Computed values

Task: estimate the rev-vdW-DF2//r2SCAN+rVV10 result for HfCl4 adsorbed on a full inhibitor layer of isopropanol (bound by iPrOH → C3H7O* + ½ H2; 3.4 per nm²) on bare copper(111) (1.48 nm² cell) (remark: not checked against measurements; the adsorbed precursor has a lower state, perhaps behind a barrier).
Answer: molecular adsorption energy, E(surface + molecule) − E(surface) − E(molecule) -0.36 eV

Task: estimate the r2SCAN+rVV10 result for tricarbonyl(trimethylenemethane)ruthenium adsorbed on a full inhibitor layer of octylphosphonic acid (bound by OctPO3H2 → PC8H18O3* + ½ H2; 5.7 per nm²) on bare ruthenium(0001) (1.57 nm² cell) (remark: not checked against measurements).
Answer: molecular adsorption energy, E(surface + molecule) − E(surface) − E(molecule) -0.34 eV

Q: What does r2SCAN+rVV10 give for MoO2Cl2 adsorbed on a full inhibitor layer of (dimethylamino)dimethyl(3,3,3-trifluoropropyl)silane (bound by SiMe2(C2H4CF3)(NMe2) + H* → SiC5H10F3* + C2H7N; 2.1 per nm²), less one molecule per cell, on amorphous SiO2 with 4.1 OH per nm² (1.45 nm² cell) (remark: not checked against measurements; one patch of a glass that a learned potential made; the slab has a lower form)?
A: The molecular adsorption energy, E(surface + molecule) − E(surface) − E(molecule) is -0.78 eV.

Task: estimate the rev-vdW-DF2//r2SCAN+rVV10 result for tricarbonyl(trimethylenemethane)ruthenium adsorbed on a full inhibitor layer of phenol (bound by phenol → C6H5O* + ½ H2; 5.6 per nm²) on pristine (100) surface of TiN (1.78 nm² cell) (remark: not checked against measurements).
Answer: molecular adsorption energy, E(surface + molecule) − E(surface) − E(molecule) -0.36 eV

Q: What does optB88-vdW//r2SCAN+rVV10 give for MoO2Cl2 adsorbed on a full inhibitor layer of aniline (bound by aniline → C6H6N* + ½ H2; 3.5 per nm²), less one molecule per cell, on W(110)-(2×1)-O (0.5 ML, threefold hollow sites) (1.70 nm² cell) (remark: not checked against measurements)?
A: The molecular adsorption energy, E(surface + molecule) − E(surface) − E(molecule) is -2.31 eV.

Task: estimate the optB88-vdW//r2SCAN+rVV10 result for Mo(CO)6 adsorbed on clean (010) surface of orthorhombic NiSi (Pnma, b < a and b < c) (1.13 nm² cell) (remark: not checked against measurements; the slab has a lower form).
Answer: molecular adsorption energy, E(surface + molecule) − E(surface) − E(molecule) -1.03 eV

Q: What does r2SCAN+rVV10 give for H2 adsorbed on amorphous HfO2 with 6.7 OH per nm², carrying the product of O-H* + Ru(EtCp)(dmpd) → O-Ru(EtCp)* + Hdmpd (1.19 nm² cell) (remark: not checked against measurements; one patch of a glass that a learned potential made; the reference surface relaxed to a lower form)?
A: The molecular adsorption energy, E(surface + molecule) − E(surface) − E(molecule) is -0.24 eV.

Q: What does r2SCAN+rVV10 give for H2 adsorbed on Si(100)-(2×1), with one H on each dimer atom, carrying the product of Ru(dmbd)(CO)3 → Ru(dmbd)(CO)2* + CO (1.18 nm² cell) (remark: not checked against measurements)?
A: The molecular adsorption energy, E(surface + molecule) − E(surface) − E(molecule) is -0.07 eV.

Q: What does r2SCAN+rVV10 give for MoF6 adsorbed on a full inhibitor layer of (dimethylamino)trimethylsilane (bound by SiMe3(NMe2) → SiC5H14N* + ½ H2; 2.0 per nm²), less one molecule per cell, on bare molybdenum(110) (1.54 nm² cell) (remark: not checked against measurements)?
A: The molecular adsorption energy, E(surface + molecule) − E(surface) − E(molecule) is -4.02 eV.

Q: What does HSE06-D3(BJ)//r2SCAN+rVV10 give for MoO2Cl2 adsorbed on a full inhibitor layer of butylphosphonic acid (bound by BuPO3H2 → PC4H10O3* + H*; 2.8 per nm²) on (0001) surface of wurtzite CoO bearing 5.7 bridging OH groups per square nanometre, representing cobalt native oxide (1.40 nm² cell) (remark: not checked against measurements; includes a rearrangement of the surface)?
A: The molecular adsorption energy, E(surface + molecule) − E(surface) − E(molecule) is -1.28 eV.

Q: What does HSE06-D3(BJ)//r2SCAN+rVV10 give for HfCl4 adsorbed on a full inhibitor layer of phenol (bound by phenol → C6H5O* + H*; 1.7 per nm²), less one molecule per cell, on a-Si₃N₄ surface bearing 4.3 NH₂ groups and 4.3 NH groups per nm² (1.16 nm² cell) (remark: not checked against measurements; one patch of a glass that a learned potential made; the slab has a lower form)?
A: The molecular adsorption energy, E(surface + molecule) − E(surface) − E(molecule) is -2.24 eV.

Task: estimate the r2SCAN+rVV10 result for bis(ethylcyclopentadienyl)ruthenium adsorbed on a full inhibitor layer of aniline (bound by aniline + OH* → C6H6N* + H2O; 3.8 per nm²) on model ruthenium native oxide, disordered RuO₂ on Ru(0001), OH density 3.8 per nm² (1.57 nm² cell) (remark: not checked against measurements; one patch of a glass that a learned potential made).
Answer: molecular adsorption energy, E(surface + molecule) − E(surface) − E(molecule) -0.67 eV